Task: estimate the GGA-PBEsol result for the (001) facet of B20 PtAl (space group No. 198) (4.9 Å film).
Answer: work function 4.76 eV

Q: What does PW91 give for the (010) surface of Ta2AsP (space group Imm2) (5.1 Å film)?
A: The work function is 4.53 eV.